Task: estimate the PET-MAD-S 1.6 (machine-learned potential) result for Li2TaNbN2Cl2 [P-6m2] (1 + 1 superlattice).
Answer: bulk modulus 80 GPa

Q: What does DFT (PBEsol) give for AlGaAs2 [P3m1] (2 + 2 superlattice)?
A: The bulk modulus is 72 GPa.

Q: What does SevenNet-0 (machine-learned potential) give for MnCo2Ni [P3m1]?
A: The bulk modulus is 243 GPa.

Q: What does PET-OMat-S (machine-learned potential) give for Eu2STe [P4/mmm]?
A: The bulk modulus is 41 GPa.

Task: estimate the MACE-MPA-0 (machine-learned potential) result for Sr2Pd4As2SbP [P4mm] (1 + 1 superlattice).
Answer: bulk modulus 73 GPa

Q: What does PET-OMAD-S (machine-learned potential) give for ordered Hf2.5Ti2.5Nb [Pc] (SL with (m, n) = (2, 2))?
A: The bulk modulus is 98 GPa.

Task: estimate the EAM (force field) result for TaAlAg2 [Pccm] (SL with (m, n) = (2, 2)) (remark: doubtful: it relaxed to a cell whose proportions differ from the given one's by over 8%).
Answer: bulk modulus 98 GPa

Task: estimate the PBE+D3(BJ) result for ordered Zr0.5Ti0.5S2 [P-3m1].
Answer: bulk modulus 41 GPa

Q: What does GFN1-xTB (tight binding) give for TiMoS4 [P-6m2] (remark: doubtful: it relaxed to a cell whose proportions differ from the given one's by over 8%)?
A: The bulk modulus is 55 GPa.

Q: What does r2SCAN meta-GGA give for HfScN2 [P4/mmm] (1 + 1 superlattice)?
A: The bulk modulus is 252 GPa.

Task: estimate the SevenNet-0 (machine-learned potential) result for CuNiInSb [Pm] (SL with (m, n) = (1, 1)).
Answer: bulk modulus 90 GPa

Q: What does PET-OMat-S (machine-learned potential) give for CoNiAgCuSn4 [Pm] (SL with (m, n) = (2, 2))?
A: The bulk modulus is 85 GPa.

Q: What does MACE-MPA-0 (machine-learned potential) give for ordered CdPbS0.5Se0.5Te [Pm] (SL with (m, n) = (1, 1))?
A: The bulk modulus is 14 GPa.

Task: estimate the Stillinger-Weber (force field) result for ZnCdHg4S2Te4 [P3m1] (SL with (m, n) = (1, 1)).
Answer: bulk modulus 47 GPa

Q: What does PET-OMat-S (machine-learned potential) give for SrPtAl [P-6m2]?
A: The bulk modulus is 54 GPa.

Q: What does PET-OMat-S (machine-learned potential) give for SrPdPt [P-4m2] (SL with (m, n) = (2, 2))?
A: The bulk modulus is 95 GPa.